Within ωB97M-V//r²SCAN+rVV10, the reaction O-H* + Ru(acac)2(CO)2 → O-Ru(acac)(CO)2* + Hacac (Ru(acac)2(CO)2 = bis(acetylacetonato)dicarbonylruthenium) at a full inhibitor layer of (dimethylamino)trimethylsilane (bound by SiMe3(NMe2) + H* → SiC3H9* + C2H7N; 2.8 per nm²), less one molecule per cell, on amorphous SiO2 with 4.1×10¹⁴ OH/cm² (simulation cell cross-section 1.45 nm²) (remark: not checked against measurements; one patch of a glass that a learned potential made; the slab has a lower form; the top may be a constrained point on the way into the layer) is found to have a transition-state energy (relative to the separated reactants) of 0.00 eV and a shift of the transition-state energy by the inhibitor (inhibited less uninhibited surface, each at its best site) of 0.23 eV.
The reaction [C8H17O3P]H* + Hf(NMe2)4 → [C8H17O3P]Hf(NMe2)3* + HNMe2 (Hf(NMe2)4 = tetrakis(dimethylamido)hafnium) at a full inhibitor layer of octylphosphonic acid (bound by OctPO3H2 + OH* → PC8H17O3* + H* + H2O; 5.0 per nm²) on amorphous HfO2 with 6.7×10¹⁴ OH/cm² (simulation cell cross-section 1.19 nm²) was studied in rev-vdW-DF2//r²SCAN+rVV10 (remark: not checked against measurements; from a constrained structure, not a true saddle; one patch of a glass that a learned potential made; the reference layer relaxed to a lower form), where its transition-state energy (relative to the separated reactants) equals 7.03 eV and its activation barrier (from the adsorbed state) equals 7.55 eV.